Within PBE0-D3(BJ)/SMD//B3LYP-D4, the aqueous cleavage of the Si-O bond of Si(OSi(OH)3)2F-OSi(OH)3 (a cluster model of SiO2) by acid hydrolysis with H3O⁺ (3 further explicit waters, etchant at 1 mol/L, associative path) (remark: this method missed its lab check; probably too high, as the hydronium must stay beside the bond) is found to have a Gibbs energy barrier at 25 °C (largest rise from the reactants or any minimum reached first) of 91.6 kJ/mol and a log10 of the Eyring rate per bond in s⁻¹ (25 °C, 1 mol/L of etchant) of -3.3.